DFT results

Formula	Symmetry	System	Theory	Remark	Magnetic moment per atom [μ_B/atom]	expt.
La₂FeAlO₆	I4/m	(001) biaxial strain, ε = -1.5%	r2SCAN+rVV10	not the ground state	0.50	-
SmSb₂O₄Br	P4/mmm	-	GGA-PBEsol	-	0.62	-
Ce₃Ni₂O₆	I4/mmm	-	r²SCAN	doubtful	0.36	-
L12 Fe3Ga	Pm-3m	+3% shear strain between [001] and [110]	r2SCAN+rVV10	-	1.81	-
CoCuAu₈	Cmmm	-	GGA-PBEsol	not the ground state	0.14	-
PdNi₂Al	P4/mmm	pressure: 5 GPa	revTPSS	-	0.18	-
Mn₂CoZn	P4mm	(100) biaxial strain, ε = +0.75%	mBEEF	-	2.28	-
MnPd₂O₆	P3̄1m	-	B3LYP	-	0.33	-
BaSrFeTaO6	F-43m	-	LAK	not the ground state	0.50	-
Cu2Sb-type MnAlGe	-	pressure: 20 GPa	r²SCAN	-	0.72	MnAlGe (Cu2Sb type, P4/nmm) at ambient pressure: saturation moment per atom 0.567 μB
Pd5Ni	P4/mmm	-	AM05	-	0.34	-
Lu₂Mn₃Fe	R3̄m	-	r²SCAN	-	1.94	-